Simulation summary

Crystal, Space group, System, Method, Remark, Result, lab value
ordered Ge0.5Si0.5O2, No. 65, under +1.6% of biaxial strain in the (001) plane ({001} on the underlying tetragonal axes), DFT (PBE), -, lattice parameter a 6.224 Å; b 6.301 Å; lattice parameter c 2.777 Å, -
cadmium zinc indium oxide CdZn2In2O6, No. 160, -, DFT (LDA), doubtful: it includes the strain energy of another functional's geometry, ΔHf -1.62 eV per atom, -
KSn2AsBr2, P-6m2, "(11-20) surface, 6.3 Å film", DFT (PBEsol), -, calculated smallest direct gap 0.276 eV, -
SnSi5Ge6, No. 156, "neutral germanium vacancy (site 4 of 6), 36-atom cell, from the pure elements", revTPSS, doubtful: it includes the strain energy of another functional's geometry, formation enthalpy 2.69 eV, -
aluminum indium tungsten oxide Al3In3WO12, No. 146, -, DFT (PBEsol), -, ΔHf -2.25 eV per atom, -
intermetallic TiW4, No. 69, -, DFT (PBEsol), -, lattice parameter a 3.143 Å; b 4.475 Å; lattice parameter c 22.27 Å; theoretical density 16.61 g cm⁻³; mean nearest-neighbor separation 2.721 Å; shortest interatomic distance d_min 2.718 Å, -
ScNbSe4, P2/m, "sheet, 1 layer", PBE+D3(BJ), -, mean nearest-neighbor separation 2.600 Å; vertical height h between the lowest and highest atoms 3.212 Å; lattice parameter a 3.554 Å; b 6.332 Å, -
intermetallic PtAu, No. 123, -, DFT (PBE), -, calculated energy band gap 0.00 eV, "Au0.5Pt0.5 (alloy): band gap = 0 eV (metallic, no gap)"